NdGa3(BO3)4 (space group R32) / harmonic phonons in HSE06 (as a correction to r2SCAN's) / root-mean-square displacement of O along one axis at 298 K by HSE06: 0.083 Å / mean frequency of O's phonons by HSE06: 528 cm⁻¹
AlSiO₃ (space group No. 162) / harmonic phonons in HSE06 (as a correction to r2SCAN's) / root-mean-square displacement of O along one axis at 298 K by HSE06: 0.064 Å / mean frequency of O's phonons by HSE06: 545 cm⁻¹
calcium ferrite-type MgAl2O4 (space group Pnma) / harmonic phonons in HSE06 (as a correction to r2SCAN's) / root-mean-square displacement of O along one axis at 298 K by HSE06: 0.062 Å / mean frequency of O's phonons by HSE06: 514 cm⁻¹
NaGaGe2O6 (space group C2/c) / harmonic phonons in HSE06 (as a correction to r2SCAN's) / root-mean-square displacement of O along one axis at 298 K by HSE06: 0.091 Å / mean frequency of O's phonons by HSE06: 483 cm⁻¹
zinc oxide / harmonic phonons in HSE06 (as a correction to r2SCAN's) / root-mean-square displacement of O along one axis at 298 K by HSE06: 0.08 Å / mean frequency of O's phonons by HSE06: 453 cm⁻¹